Computed values

- reaction (Cp)* → cyclo[CCHCHCHCH]* + H* on Ir(211) precovered with 5.5 O per nm², 1.09 nm² cell: optB88-vdW//rev-vdW-DF2 (remark: the same calculation in rev-vdW-DF2 missed its lab check on clean surfaces' barriers) activation barrier from the adsorbed reactant 1.09 eV, reverse activation barrier from the separately adsorbed products 0.79 eV, energy of the transition state less that on the clean surface, both relative to the gas 0.88 eV
- the reaction HI* → H* + I* on Ru(0001) precovered with 11.8 F per nm², 1.02 nm² cell: optB88-vdW//rev-vdW-DF2 (remark: the same calculation in rev-vdW-DF2 missed its lab check on clean surfaces' barriers) activation barrier from the adsorbed reactant 0.60 eV, reverse activation barrier from the separately adsorbed products 1.33 eV
- reaction Rh(EtCp)(cod)* → Rh(cyclo[C(CHCH3)CHCHCHCH])(cod)* + H* on Rh(211) precovered with 11.2 H per nm², 1.78 nm² cell, cod: 1,5-cyclooctadiene: RPBE//rev-vdW-DF2 (remark: an adsorbate's ring lies on the surface, and has nearly left its metal; the reactant is unbound in this method, so this means little) activation barrier from the adsorbed reactant 0.80 eV
- dissociation of adsorbed SiH<sub>3</sub>CH<sub>3</sub> into adsorbed CH<sub>3</sub> and SiH<sub>3</sub> on the Si-terminated (112) surface of tetragonal MoSi<sub>2</sub> carrying 12.1 O atoms per nm², 1.24 nm² cell: r²SCAN+rVV10//rev-vdW-DF2 (remark: the same calculation in rev-vdW-DF2 missed its lab check on clean surfaces' barriers; the surface itself rearranges; the layer has a lower arrangement that the search missed; may include a further rebuilding of the surface; only an estimate, as no saddle converged) activation barrier from the adsorbed reactant 1.08 eV
- the reaction CH3C(CH3)NCH* → CH3C(CH2)NCH* + H* on Ni/Si-terminated NiSi(010) (axes b < a < c): RPBE//rev-vdW-DF2 activation barrier from the adsorbed reactant 0.70 eV
- the reaction Al(CH3)2ClI* → Al(CH3)ClI* + CH3* on Al-terminated D023-ZrAl3(110): RPBE//rev-vdW-DF2 activation barrier from the adsorbed reactant 0.99 eV
- the reaction Mo(acac)3* → Mo(CH3C(O)CC(CH3)O)(acac)2* + H* on Mo(110) precovered with 9.1 H per nm², 1.75 nm² cell, acac: acetylacetonate: RPBE//rev-vdW-DF2 activation barrier from the adsorbed reactant 0.67 eV, energy of the transition state relative to the gas-phase reactant 0.06 eV, energy of the transition state less that on the clean surface, both relative to the gas 1.42 eV
- dissociation of adsorbed HCl into adsorbed Cl and H on Al/Ru-terminated RuAl(110): optB88-vdW//rev-vdW-DF2 (remark: the same calculation in rev-vdW-DF2 missed its lab check; the saddle is mainly another motion than the bond's breaking) activation barrier from the adsorbed reactant 0.02 eV, energy of the transition state relative to the gas-phase reactant -0.40 eV
- splitting of adsorbed Al(CH<sub>3</sub>)<sub>2</sub>Cl into adsorbed Al(CH<sub>3</sub>)<sub>2</sub> and one chlorine adatom on the Al-terminated (001) face of theta-phase CuAl<sub>2</sub> precovered with iodine at an areal density of 6.8 atoms/nm², 1.46 nm² cell: RPBE//rev-vdW-DF2 (remark: the saddle has no imaginary mode on a rigid slab; the surface itself rearranges) activation barrier from the adsorbed reactant 1.41 eV
- the reaction cyclo[CCHCHCHCH]* → CHCHCHCHC* on Si-terminated HfSi(210) (axes b < c < a): rev-vdW-DF2 (remark: this method missed its lab check; a much lower path may exist) activation barrier from the adsorbed reactant 1.84 eV
- the reaction CoCp2* → Co(cyclo[CCHCHCHCH])(Cp)* + H* on Co/Si-terminated CoSi(100) precovered with 10.2 H per nm², 1.56 nm² cell: rev-vdW-DF2 (remark: this method missed its lab check on clean surfaces' barriers; includes a transfer of charge that depends on the cell, and is probably overstated) activation barrier from the adsorbed reactant 0.44 eV
- dissociation of adsorbed TaI<sub>5</sub> into TaI<sub>4</sub>* and I* on Al-terminated Al<sub>3</sub>Ta(110) bearing 3.6 CH<sub>3</sub>CH(CH<sub>2</sub>)CH<sub>3</sub> per nm², 1.4 nm² cell: RPBE//rev-vdW-DF2 (remark: the layer rearranges into a higher form than its reference, and a lower one may exist; the reactant is unbound in this method, so this means little) activation barrier from the adsorbed reactant 0.14 eV